First-principles data

Q: What does DFT-r2SCAN give for an O atom (bonded to 2 In and 2 Zn; 3.09 Å from the defect) at interstitial H (charge -1; as a hydroxyl; nearest metals Zn at 2.3 Å, In at 2.6 Å, Ga at 2.7 Å, In at 2.8 Å and Ga at 2.8 Å) in amorphous mixed oxide of indium, gallium and zinc in the atomic proportions 1:1:4 (remark: such values missed their lab check; a learned potential made the glass; it may ionize in a larger cell; metals trap two of the electrons, and in HSE06 such forms are almost never as stable as charge +1)?
A: The quadrupole coupling C_Q of ¹⁷O is 2.19 MHz and the field-gradient asymmetry η is 0.24.